## Sr2SnWO6 in P21
r²SCAN results
cell volume per atom: 15.4 Å³/atom

## BaV2O2F8 in I-42d
HSE06 results
cell volume per atom: 32.9 Å³/atom